At the r²SCAN level, CdIn2GeN4 in Pmn2_1 shows a formation energy of -0.10 eV per atom. At the r²SCAN level, Ti13Re3Pt16N6 in Pm-3m (no spin) shows a formation energy of -1.07 eV per atom. According to r²SCAN, Fe5SiB2 in I4/mcm has a formation energy of -0.27 eV per atom. According to r²SCAN, TmAl2Ge2 in P6_3/mmc has a formation energy of -0.41 eV per atom. According to HSE06+D3, GaAlTe2 in R3m has a formation energy of -0.40 eV per atom. According to r2SCAN+rVV10, CsGaS2-mC16 in C2/c has a formation energy of -1.26 eV per atom. At the r2SCAN+rVV10 level, Hg2TeSe in Pmn21 shows a formation energy of -0.14 eV per atom. At the HSE06 level, AlAsO3 in R-3 shows a formation energy of -2.19 eV per atom. According to HSEsol, K5Pb3CuI12 in P1 has a formation energy of -1.08 eV per atom. At the HSE06 level, AgScHfSe4 in Pm shows a formation energy of -1.39 eV per atom. At the r²SCAN level, LiSr5GdMg5O12 in P21 shows a formation energy of -2.90 eV per atom. According to r²SCAN, Ba12Zr9Mo2O36 in R-3m has a formation energy of -3.40 eV per atom.